Calculated properties

Q: What does BEEF-vdW on rev-vdW-DF2 geometries give for an ordered monolayer of the phosphonic acid C12H27O3P (R-PO(OH)2 → RPO3H* + H*, R = dodecyl, H* on a surface anion) on bare rutile GeO2(110) (3.74 molecules per nm², 2 per cell) (remark: not checked against measurements; sensitive to the slab's thickness)?
A: The per-molecule reaction energy ΔE_r (from the uncoated surface and gaseous reactant, ΔE_r < 0 favorable) is -2.53 eV.

Task: estimate the r2SCAN+rVV10 on rev-vdW-DF2 geometries result for an ordered monolayer of the carboxylic acid C12H25NO2 (R-COOH → RCOO* + ½ H2, R = 11-aminoundecyl) on bare Ta(110) (4.35 molecules per nm², 1 per cell) (remark: not checked against measurements; a carboxylate has bent over, and binds through its carbon too).
Answer: per-molecule reaction energy ΔE_r (from the uncoated surface and gaseous reactant, ΔE_r < 0 favorable) -4.66 eV

Q: What does r2SCAN+rVV10 on rev-vdW-DF2 geometries give for an ordered monolayer of the phosphonic acid C8H19O3P (R-PO(OH)2 → RPO3H* + ½ H2, R = octyl) on pristine (100) face of ZrN (packing density 3.18 molecules/nm², 1 per supercell) (remark: not checked against measurements)?
A: The per-molecule reaction energy ΔE_r (from the uncoated surface and gaseous reactant, ΔE_r < 0 favorable) is -4.77 eV and the substrate work function before coating is 2.28 eV.

Task: estimate the r2SCAN+rVV10 on rev-vdW-DF2 geometries result for an ordered monolayer of the thiol C18H38S (R-SH → RS* + H*, R = octadecyl, H* on a surface anion) on clean alpha-Al₂O₃ (11̄02) (packing density 4.11 molecules/nm², 1 per supercell) (remark: not checked against measurements).
Answer: per-molecule reaction energy ΔE_r (from the uncoated surface and gaseous reactant, ΔE_r < 0 favorable) -3.14 eV

Task: estimate the r2SCAN+rVV10 on rev-vdW-DF2 geometries result for an ordered monolayer of the amine C10H6F17N (R-NH2 → RNH2*, R = 1H,1H,2H,2H-perfluorodecyl) on bare m-ZrO₂(1̄11) surface (packing density 2.25 molecules/nm², 1 per supercell) (remark: not checked against measurements).
Answer: per-molecule reaction energy ΔE_r (from the uncoated surface and gaseous reactant, ΔE_r < 0 favorable) -2.27 eV

Q: What does r2SCAN+rVV10 on rev-vdW-DF2 geometries give for an ordered monolayer of the amine C8H19N (R-NH2 → RNH2*, R = octyl) on clean wurtzite ZnO(101̄0) (packing density 2.98 molecules/nm², 1 per supercell) (remark: not checked against measurements)?
A: The per-molecule reaction energy ΔE_r (from the uncoated surface and gaseous reactant, ΔE_r < 0 favorable) is -2.20 eV.

Task: estimate the r2SCAN+rVV10 on rev-vdW-DF2 geometries result for an ordered monolayer of the alkyne C20H38 (R-C≡CH → RCC* + ½ H2, R = octadecyl) on bare NiAl(110) (4.33 molecules per nm², 1 per cell) (remark: not checked against measurements).
Answer: per-molecule reaction energy ΔE_r (from the uncoated surface and gaseous reactant, ΔE_r < 0 favorable) -2.94 eV and substrate work function before coating 4.90 eV

Q: What does optB88-vdW on rev-vdW-DF2 geometries give for an ordered monolayer of the thiol C11H25NS (R-SH → RS* + H*, R = 11-aminoundecyl, H* on a surface anion) on bare rutile TiO2(110) (2.61 molecules per nm², 1 per cell) (remark: not checked against measurements; sensitive to the slab's thickness)?
A: The per-molecule reaction energy ΔE_r (from the uncoated surface and gaseous reactant, ΔE_r < 0 favorable) is -2.26 eV.

Q: What does r2SCAN+rVV10 on rev-vdW-DF2 geometries give for an ordered monolayer of the sulfonic acid C10H5F17O3S (R-SO3H → RSO3* + ½ H2, R = 1H,1H,2H,2H-perfluorodecyl) on bare Ag(111) (3.47 molecules per nm², 1 per cell) (remark: not checked against measurements)?
A: The per-molecule reaction energy ΔE_r (from the uncoated surface and gaseous reactant, ΔE_r < 0 favorable) is -2.08 eV and the substrate work function before coating is 4.56 eV.

Q: What does r2SCAN+rVV10 on rev-vdW-DF2 geometries give for an ordered monolayer of the carboxylic acid C13H10O2 (R-COOH → RCOO* + ½ H2, R = biphenyl-4-yl) on Al(111) (clean surface) (packing density 4.15 molecules/nm², 2 per supercell) (remark: not checked against measurements; a thicker slab binds a little more weakly)?
A: The per-molecule reaction energy ΔE_r (from the uncoated surface and gaseous reactant, ΔE_r < 0 favorable) is -2.46 eV.

Q: What does r2SCAN+rVV10 on rev-vdW-DF2 geometries give for an ordered monolayer of the phosphonic acid C11H23O3P (R-PO(OH)2 → RPO3H* + H*, R = undec-10-enyl, H* on a surface anion) on pristine (101̄0) face of GaN (packing density 3.04 molecules/nm², 1 per supercell) (remark: not checked against measurements; protons moved, so the layer isn't quite the equation's product)?
A: The per-molecule reaction energy ΔE_r (from the uncoated surface and gaseous reactant, ΔE_r < 0 favorable) is -6.27 eV.

Task: estimate the optB88-vdW on rev-vdW-DF2 geometries result for an ordered monolayer of the phosphonic acid C6H7O3P (R-PO(OH)2 → RPO3H* + ½ H2, R = phenyl) on bare WC(0001), ending in W (packing density 3.42 molecules/nm², 1 per supercell) (remark: not checked against measurements).
Answer: per-molecule reaction energy ΔE_r (from the uncoated surface and gaseous reactant, ΔE_r < 0 favorable) -3.10 eV

Task: estimate the BEEF-vdW on rev-vdW-DF2 geometries result for an ordered monolayer of the alkyne C20H38 (Ge-H* + R-C≡CH → Ge-CH=CHR*, R = octadecyl) on H-terminated Ge(111) (one H per surface Ge atom) (packing density 3.61 molecules/nm², 1 per supercell) (remark: not checked against measurements).
Answer: per-molecule reaction energy ΔE_r (from the uncoated surface and gaseous reactant, ΔE_r < 0 favorable) -2.91 eV

Q: What does rev-vdW-DF2 give for an ordered monolayer of the carboxylic acid C8H8O2 (R-COOH → RCOO* + H*, R = benzyl, H* on a surface anion) on pristine (101̄0) face of AlN (packing density 4.32 molecules/nm², 2 per supercell) (remark: not checked against measurements)?
A: The per-molecule reaction energy ΔE_r (from the uncoated surface and gaseous reactant, ΔE_r < 0 favorable) is -4.36 eV and the area-normalized reaction energy with respect to the uncoated substrate and the vapor (negative values favorable) is -18.8 eV/nm².

Q: What does r2SCAN+rVV10 on rev-vdW-DF2 geometries give for an ordered monolayer of the thiol C12H26S (R-SH → RS* + ½ H2, R = dodecyl) on Re(0001) (clean surface) (packing density 3.81 molecules/nm², 1 per supercell) (remark: not checked against measurements)?
A: The per-molecule reaction energy ΔE_r (from the uncoated surface and gaseous reactant, ΔE_r < 0 favorable) is -3.30 eV and the substrate work function before coating is 5.19 eV.

Task: estimate the r2SCAN+rVV10 on rev-vdW-DF2 geometries result for an ordered monolayer of the silanetriol C18H40O3Si (O-H* + R-Si(OH)3 → O-Si(OH)2R* + H2O, R = octadecyl) on hydroxylated rutile SnO2(110), with 4.7 terminal OH and 4.7 bridging OH per nm² (packing density 4.66 molecules/nm², 2 per supercell) (remark: not checked against measurements; sensitive to the slab's thickness; the silanes aren't cross-linked).
Answer: per-molecule reaction energy ΔE_r (from the uncoated surface and gaseous reactant, ΔE_r < 0 favorable) -1.74 eV